[r2SCAN on r2SCAN+rVV10 geometries] α-cristobalite SiO2(101) with 4.9 single silanols per nm², C atom (bonded to 3 H and Al; C-Al 1.99 Å; one of 2 alike) of intact adsorbed AlMe3, coverage 0.61 per nm²: Bader effective charge of carbon in the ground state = -0.58 e, Bader charge of C with the core hole (hole charge included) = -1.32 e, adsorbate Bader electron gain in the core-hole state (overstates charge transfer) = 0.07